DFT results

At the transition-state theory on RPBE//r2SCAN+rVV10 level, the reaction SiHCl3(g) → SiHCl2* + Cl* (dissociative adsorption) at the two atoms of the upper terrace's last dimer (bare Si and bare Si) on otherwise H-covered Si(001)-(2×1) with SB steps (rebonded) (4.73 nm² cell) (remark: r2SCAN+rVV10 missed its lab check on barriers; a bare dimer is flat rather than buckled in some state) shows a common logarithm of the barrier-crossing frequency per free site, in s⁻¹, from the gas at 1 Torr and 400 °C of -2.7, a common logarithm of the barrier-crossing frequency per free site, in s⁻¹, from the gas at 1 Torr and 600 °C of -1.7, a common logarithm of the barrier-crossing frequency per free site, in s⁻¹, from the gas at 1 Torr and 800 °C of -1.1 and a common logarithm of the barrier-crossing frequency per free site, in s⁻¹, from the gas at 1 Torr and 1000 °C of -0.7.
At the transition-state theory on HSE06-D3(BJ)//r2SCAN+rVV10 level, the etch step (*O)2SiF2 + PF3(g) → (*O)SiF3 + *OPF2 (PF3 breaking the Si-O back bond; once the site has reacted with 1 HF) on OH-terminated SiO₂(101) (α-cristobalite, single silanols, 4.9 OH nm⁻²) (1.63 nm² cell) (remark: r2SCAN+rVV10 missed its lab check on barriers) shows a log10 of the elementary-step rate per free surface site in s⁻¹ from the gas at p = 1 Torr and T = 25 °C of -31.0, a log10 of the elementary-step rate per free surface site in s⁻¹ from the gas at p = 1 Torr and T = 250 °C of -17.7, a log10 of the elementary-step rate per free surface site in s⁻¹ from the gas at p = 1 Torr and T = 600 °C of -10.4, a log10 k (k in s⁻¹, reaction from the adsorbed state, 25 °C) of -24.8, a log10 k (k in s⁻¹, reaction from the adsorbed state, 250 °C) of -9.8 and a log10 k (k in s⁻¹, reaction from the adsorbed state, 600 °C) of -1.7.
At the transition-state theory on HSE06-D3(BJ)//r2SCAN+rVV10 with a ωB97M-V cluster correction level, the reaction Si3H8(g) → SiH(SiH3)2* + H* (dissociative adsorption) at the two atoms of one dimer (bare Ge and bare Ge) on otherwise H-passivated Ge(001)-2×1 surface (2.56 nm² cell) (remark: r2SCAN+rVV10 missed its lab check on barriers) shows a common logarithm of the barrier-crossing frequency per free site, in s⁻¹, from the gas at 1 Torr and 300 °C of 0.0, a common logarithm of the barrier-crossing frequency per free site, in s⁻¹, from the gas at 1 Torr and 400 °C of 0.1, a common logarithm of the barrier-crossing frequency per free site, in s⁻¹, from the gas at 1 Torr and 500 °C of 0.2, a log10 of the surface reaction rate constant in s⁻¹, starting from the adsorbed state, at 300 °C of 5.8, a log10 of the surface reaction rate constant in s⁻¹, starting from the adsorbed state, at 400 °C of 6.8 and a log10 of the surface reaction rate constant in s⁻¹, starting from the adsorbed state, at 500 °C of 7.6.
At the transition-state theory on RPBE//r2SCAN+rVV10 level, the etch step (*N)2(*NH)Si(OH) + H2O(g) → (*N)2Si(OH)2···*NH2 (H2O adding across the Si-N back bond (to *NH)) on β-Si3N4(0001) with 6.0 NH2 and 6.0 NH per nm² (1.50 nm² cell) (remark: r2SCAN+rVV10 missed its lab check on barriers) shows a log10 of the elementary-step rate per free surface site in s⁻¹ from the gas at p = 1 Torr and T = 25 °C of -34.7, a log10 of the elementary-step rate per free surface site in s⁻¹ from the gas at p = 1 Torr and T = 250 °C of -19.0, a log10 of the elementary-step rate per free surface site in s⁻¹ from the gas at p = 1 Torr and T = 600 °C of -10.5, a log10 k (k in s⁻¹, reaction from the adsorbed state, 25 °C) of -28.0 and a log10 k (k in s⁻¹, reaction from the adsorbed state, 250 °C) of -11.0.
According to transition-state theory on ωB97M-V//r2SCAN+rVV10 with a CCSD(T) cluster correction, the reaction GeH4(g) + Cl* → H* + GeH3Cl(g) (exchange with a surface group; the two bonds swap partners) at a surface Si atom on Cl-covered pseudomorphic Si₀.₅Ge₀.₅(001)-2×1 with the in-plane lattice of Si, film strain −2.0% (2.36 nm² cell) (remark: not checked against measurements; one random arrangement of the alloy) has a common logarithm of the barrier-crossing frequency per free site, in s⁻¹, from the gas at 1 Torr and 400 °C of -9.0, a common logarithm of the barrier-crossing frequency per free site, in s⁻¹, from the gas at 1 Torr and 600 °C of -6.2, a common logarithm of the barrier-crossing frequency per free site, in s⁻¹, from the gas at 1 Torr and 800 °C of -4.4 and a common logarithm of the barrier-crossing frequency per free site, in s⁻¹, from the gas at 1 Torr and 1000 °C of -3.1.
According to transition-state theory on r2SCAN+rVV10, the etch step NF3(g) → 2 F (each on 1 Hf) + NF (on 1 O) (NF3 breaking its N-F bond) on amorphous HfO₂ at zero adsorbate coverage (1.19 nm² cell) (remark: not checked against measurements; one patch of a glass that a learned potential made) has a log10 of the gas-surface reaction rate per open site in s⁻¹ at 1 Torr and 600 °C, gas phase as the initial state of 4.6.